Simulation summary

* L12 TiPt3 in Pm-3m, (111) surface, 6.8 Å film: GGA-PBEsol surface energy 2.1 J/m²